According to DFT-PBEsol, Sc2InAlN4 (space group Pmmm) (at 15 GPa) has a V/N of 10.2 Å³ per atom.